crystal	symmetry	case	theory	result
tetragonal TiRu2Al	#123	(110) slab, 8.5 Å film	GGA-PBEsol	surface energy 2.66 J/m²
rhombohedral InBP2	#160	neutral H(i) defect, 28-atom cell, from the pure elements	r²SCAN	defect formation energy -0.08 eV